crystal & symmetry & case & method & result \\
\hline
RuNiSi$_4$ & P4/mmm, #123 & (101) surface, 9.6 Å slab & DFT-PBE & average nearest-neighbor distance 2.350 Å; geometric slab thickness excluding atomic radii 7.765 Å; minimum nearest-neighbour distance 2.296 Å \\
ordered TaMoAs$_{0.5}$P$_{1.5}$ & Cm, #8 & (010) surface, 6.6 Å slab & DFT-PBEsol & average nearest-neighbor distance 2.432 Å; geometric slab thickness excluding atomic radii 5.394 Å; minimum nearest-neighbour distance 2.355 Å \\
ordered Sn$_{0.5}$Ge$_{0.5}$O$_2$ & P$\bar{4}$2$_1$m, #113 & (100) surface, 9.2 Å slab & DFT-PBEsol & average nearest-neighbor distance 1.897 Å; geometric slab thickness excluding atomic radii 9.028 Å; minimum nearest-neighbour distance 1.807 Å \\
CuIn4 & Ccce & (110) surface, 5.5 Å film & DFT-PBEsol & average nearest-neighbor distance 2.644 Å; geometric slab thickness excluding atomic radii 3.205 Å; minimum nearest-neighbour distance 2.434 Å \\
HgMgTe2 & R3m & (11-20) surface, 9.2 Å film & DFT-r2SCAN & average nearest-neighbor distance 2.762 Å; geometric slab thickness excluding atomic radii 7.539 Å; minimum nearest-neighbour distance 2.745 Å \\
Hf$_2$ZrSe$_6$ & P$\bar{3}$1m, #162 & ultrathin sheet, 2-layer-thick film & PBE+D3(BJ) & average nearest-neighbor distance 2.674 Å; thickness d from the bottommost to the topmost atom 9.273 Å; mean interlayer spacing ⟨d⟩ 6.090 Å \\
Na$_2$LiTe$_3$ & Cmcm, #63 & (100) surface, 7.0 Å slab & DFT-PBEsol & average nearest-neighbor distance 2.971 Å; geometric slab thickness excluding atomic radii 4.289 Å; minimum nearest-neighbour distance 2.941 Å \\
TiAsCl & P3m1, #156 & ultrathin sheet, 3-layer-thick film & PBE+D3(BJ) & average nearest-neighbor distance 2.504 Å; thickness d from the bottommost to the topmost atom 14.97 Å; mean interlayer spacing ⟨d⟩ 5.950 Å \\
tantalum(V) oxide & - & film, in (010) orientation,, about 13 Å thick, with selenium in place of the outermost oxygen & DFT-PBEsol & average nearest-neighbor distance 2.108 Å; thickness d from the bottommost to the topmost atom 13.70 Å; separation between a replacement atom and the closest atom in the rest of the thin film 2.559 Å \\
TiVC$_2$ & R$\bar{3}$m, #166 & (11$\bar{2}$0) surface, 7.5 Å slab & DFT-PBE & average nearest-neighbor distance 2.025 Å; geometric slab thickness excluding atomic radii 6.022 Å; minimum nearest-neighbour distance 1.920 Å \\
zinc(II) oxide & - & (10$\bar{1}$0) surface, 14.2 Å slab & DFT-PBE & average nearest-neighbor distance 1.958 Å; geometric slab thickness excluding atomic radii 12.32 Å; minimum nearest-neighbour distance 1.869 Å \\
CoNi$_2$Cu & P4mm, #99 & (110) surface, 3.5 Å slab & DFT-PBE & average nearest-neighbor distance 2.391 Å; geometric slab thickness excluding atomic radii 1.797 Å; minimum nearest-neighbour distance 2.317 Å \\
ruthenium monoaluminide & - & film, in (110) orientation,, about 8 Å thick, with titanium in place of the outermost aluminum & DFT-PBE & average nearest-neighbor distance 2.595 Å; thickness d from the bottommost to the topmost atom 6.385 Å; separation between a replacement atom and the closest atom in the rest of the thin film 2.589 Å \\
α-vanadia & Pmmn, #59 & (010) surface, 11.5 Å slab & DFT-PBEsol & average nearest-neighbor distance 1.696 Å; geometric slab thickness excluding atomic radii 10.15 Å; minimum nearest-neighbour distance 1.591 Å \\
calcium monosilicide & - & film, in (001) orientation,, about 8 Å thick, with barium in place of the outermost calcium & DFT-PBEsol & average nearest-neighbor distance 2.728 Å; thickness d from the bottommost to the topmost atom 6.994 Å; separation between a replacement atom and the closest atom in the rest of the thin film 3.196 Å \\
Rh & Fm-3m & (110) surface, 8.0 Å film & DFT-PBEsol & average nearest-neighbor distance 2.565 Å; geometric slab thickness excluding atomic radii 6.433 Å; minimum nearest-neighbour distance 2.541 Å \\